Simulation summary

Task: estimate the PBEsol result for Hg substituting for In (3-fold site) in In2CS in R3m (7.14% Hg) (remark: doubtful: the moment doesn't fit the electron count, so bands are partly filled on this k-mesh).
Answer: net spin moment of the cell 0.627 μB and largest spin moment on one atom 0.060 μB

Q: What does PBEsol give for a neutral Ga vacancy (site 1 of 3) in InGa3AlP5 in R3m (40-atom cell) (remark: doubtful)?
A: The net spin moment of the cell is 0.950 μB.